orthorhombic Hf3Co(041) surface (Cmcm, No. 63), spin-restricted
functional: DFT (PBEsol)
surface energy γ: 2.06 J m⁻²

hexagonal Zr5Pb3(10-12) surface (P63/mcm, No. 193)
functional: r²SCAN+rVV10
surface energy γ: 1.60 J m⁻²

rhombohedral Tl6WO12(0001) surface (R-3, No. 148)
functional: r²SCAN+rVV10
surface energy γ: 0.73 J m⁻²

hexagonal YHgIn(10-13) surface (P63mc, No. 186)
functional: r2SCAN meta-GGA
surface energy γ: 1.10 J m⁻²

cubic NiIr7(211) surface (Fm-3m, No. 225)
functional: r2SCAN meta-GGA
surface energy γ: 2.90 J m⁻²

trigonal KSbTeO6(0001) surface (P-31c, No. 163)
functional: r2SCAN meta-GGA
surface energy γ: 0.36 J m⁻²

orthorhombic Ba2Pd3(011) surface (Cmce, No. 64)
functional: r2SCAN meta-GGA
surface energy γ: 0.73 J m⁻²

monoclinic Hg2ZnS3(010) surface (Cc, No. 9)
functional: r²SCAN+rVV10
surface energy γ: 0.45 J m⁻²

monoclinic AgMg2InSe4(111) surface (Cm, No. 8)
functional: r²SCAN+rVV10
surface energy γ: 0.56 J m⁻²

rhombohedral Ca2Al7(10-11) surface (R-3m, No. 166)
functional: DFT-LDA
surface energy γ: 1.00 J m⁻²

hexagonal Ru2B3(10-10) surface (P63/mmc, No. 194)
functional: DFT-LDA
surface energy γ: 3.01 J m⁻²

LaTi7Ta8C16 (P-1), (132) surface
functional: r2SCAN meta-GGA
surface energy γ: 1.28 J m⁻²

Pa2PtAl3 (P63/mmc), (10-11) surface
functional: r2SCAN meta-GGA
surface energy γ: 1.71 J m⁻²

triclinic Y16PdAl15O48(011) surface (P-1, No. 2)
functional: DFT (PBEsol)
remark: may be polar
surface energy γ: 1.55 J m⁻²

cubic CdSc2Se4(100) surface (Fd-3m, No. 227)
functional: r2SCAN meta-GGA
surface energy γ: 0.57 J m⁻²

monoclinic InAlTe3(021) surface (Cc, No. 9)
functional: r2SCAN meta-GGA
surface energy γ: 0.38 J m⁻²

orthorhombic Hf6Zr3O(331) surface (Cmc21, No. 36)
functional: r2SCAN meta-GGA
surface energy γ: 1.93 J m⁻²

orthorhombic Cr3Al2B2(111) surface (Cmmm, No. 65), spin-restricted
functional: r2SCAN meta-GGA
surface energy γ: 2.30 J m⁻²

cubic Zr3Al3N(111) surface (Fd-3m, No. 227)
functional: r2SCAN meta-GGA
surface energy γ: 1.70 J m⁻²

monoclinic Mg16Hf7TaO32(10-1) surface (C2/m, No. 12)
functional: r2SCAN meta-GGA
surface energy γ: 1.05 J m⁻²

orthorhombic Ca3Zn3Ga8(130) surface (Immm, No. 71)
functional: r2SCAN meta-GGA
surface energy γ: 0.84 J m⁻²

Ba2Sn3S8 (Pc), (010) surface
functional: r2SCAN meta-GGA
surface energy γ: 0.37 J m⁻²

α-ZnP2(111) surface (P43212, No. 96)
functional: r2SCAN meta-GGA
surface energy γ: 0.78 J m⁻²

hexagonal Sc5Pb3(0001) surface (P63/mcm, No. 193)
functional: r2SCAN meta-GGA
surface energy γ: 1.05 J m⁻²